DFT results

compound & symmetry & system & theory & result \\
\hline
GeSi3 & P-4m2 & W on Ge's site, an ordered alloy & DD-RSH-CAM & nearest-neighbour W–Si distance, charge state 0 2.43 Å; W displacement from the ideal lattice site, charge state 0 0.04 Å; nearest-neighbour W–Si distance, charge state -1 2.40 Å; W displacement from the ideal lattice site, charge state -1 0.05 Å \\
beta-MoSi2 & P6222 & interstitial W & DD-RSH-CAM & nearest-neighbour W–Si distance, charge state +2 2.28 Å; nearest-neighbour W–Si distance, charge state 0 2.24 Å \\